Calculated properties

We ran PET-OMAD-S+D3(BJ) (machine-learned potential) on rhombohedral InGa6N7 [R3m, No. 160] (ε_[1-100] = -1%, uniaxial) and found that its volume per atom is 11.7 Å3/atom.